Calculated properties

IrAlF₆ in R-3, rhombohedral
functional: PBEsol
Hill-averaged shear modulus GH: 40.48 GPa
VRH Young's modulus: 94.46 GPa
elastic tensor component C11: 92.48 GPa
elastic tensor component C12: -4.44 GPa
elastic tensor component C13: 42.26 GPa